First-principles data

Formula  System  Method  Remark  Total energy relative to the ferroelectric orthorhombic phase (Pca21) [meV per formula unit]
(Ba,Ta)-codoped HfO$_{2}$ in the non-polar Pbcn phase, with Ba on 6.25% and Ta on 12.5% of cation sites  fully relaxed, single Hf$_{26}$Ta$_{4}$Ba$_{2}$O$_{64}$ SQS  HSE06 on r2SCAN+rVV10 geometries  not checked against measurements  -67.6